Calculated properties

r2SCAN+rVV10 predicts that a top Zr atom (originally bonded to already come out onto the surface, 6.4 Å from its site, and has 6 F) carrying 3 OCH3 (the surface has 3 F fewer) on ZrO₂(1̄11) (monoclinic, fluorinated surface, 18.0 F/nm²) (in a rebuilt form of the surface, 1.33 nm² cell) (remark: includes a rearrangement of the surface; the surface has many rebuilt forms, and lower ones may exist; the surface is metastable, as it has a lower form) has an atomic charge of Zr from Bader analysis of 2.71 e, a sum of the Bader charges of the ligands of -1.71 e, an outward shift of the Zr atom of -2.68 Å, a shortest Zr–surface bond length of 2.05 Å and a N_b(Zr–surface), remaining of 5.